Simulation summary

O-deficient, Pb-doped monoclinic ZrO2 (P21/c), 3.12% of cation sites holding Pb and 1.56% of O sites empty for charge neutrality, cell and ions relaxed to zero stress, single Zr31PbO63 SQS cell
functional: GGA-PBEsol
remark: not checked against measurements
mean optical permittivity: 5.39